SG4 predicts that Pd5CuSn4 (P4/mmm) (remark: doubtful: it includes the strain energy of another functional's geometry) has a formation energy per atom of -0.4 eV/atom.
PBEsol gives SiC (P3m1) a formation energy per atom of 0.5 eV/atom. In the lab, SiC (β, cubic, F-43m) shows a formation enthalpy of -65.3 kJ/mol (298 K).
LDA predicts that In6AlAs2Bi5 (Cm) (remark: doubtful: it includes the strain energy of another functional's geometry) has a formation energy per atom of 0.0 eV/atom.
PBEsol predicts that NaCu2SbS4 (I-42m) has a formation energy per atom of -0.4 eV/atom.
MACE-MPA-0 (machine-learned potential) gives Ba2TaO4 (I4/mmm) a formation energy per atom of -2.9 eV/atom.
PBEsol predicts that MgNb2O5 (Cmcm) has a formation energy per atom of -2.6 eV/atom.
r²SCAN+SOC gives PbSnZnSe3 (I4mm) a formation energy per atom of -0.5 eV/atom.
PBEsol predicts that CaRuFeP2 (I-4m2) has a formation energy per atom of -0.9 eV/atom.
MACE-MPA-0 (machine-learned potential) predicts that Th4N2As2SO (C222) has a formation energy per atom of -1.8 eV/atom.
PBEsol predicts that Ge2Se3 (C2/c) has a formation energy per atom of -0.1 eV/atom.
PBEsol predicts that Cd7SSe4Te2 (R-3m) has a formation energy per atom of -0.4 eV/atom.
vdW-DF-cx predicts that CoB2 (Pmmn) (remark: doubtful: it includes the strain energy of another functional's geometry) has a formation energy per atom of -0.2 eV/atom.